When a P$_{Se}$ center in 2H-tungsten(IV) selenide is calculated with DD-RSH-CAM, the shortest P–W separation, defect charge 0 is 2.39 Å and the displacement of P from the lattice site in charge state 0 is 0.10 Å.